Within hybrid DFT (HSE06), a (100) slab of Al2 Ba1 Ge2 [I4/mmm] (6.4 Å thick film) (remark: doubtful: it includes the strain energy of another functional's geometry) is found to have a surface energy γ of 0.77 J m⁻².

A (110) slab of Pd1 Ta1 Zn2 [P4/mmm] (4.1 Å thick film) was studied in DFT (r2SCAN) (remark: doubtful: the k-mesh, or the interpolation on it, may be too coarse), where its N(E) within ~0.2 eV of E<sub>F</sub> equals 0.662 states/eV per atom.